First-principles data

compound & space group & case & functional & remark & result \\
\hline
rosiaite (lead metaantimonate) & - & at a pressure of 7.5 GPa & LDA & - & hole mass (harmonic mean over directions) 0.695 m_e \\
C$_{18}$H$_{16}$N$_4$O$_2$ & P-1 & - & optB86b-vdW & doubtful & hole mass (harmonic mean over directions) 4.481 m_e \\
Pd3Ta2S8 & P-3m1 & - & r2SCAN+SOC & doubtful & hole mass (harmonic mean over directions) 3.077 m_e \\
AlPGeS & P3m1 & - & rev-vdW-DF2 & - & hole mass (harmonic mean over directions) 0.390 m_e; shear modulus (Hill average) 23.05 GPa; Young's modulus (Hill average) 57.01 GPa; elastic constant C11 127.2 GPa; elastic constant C12 28.00 GPa \\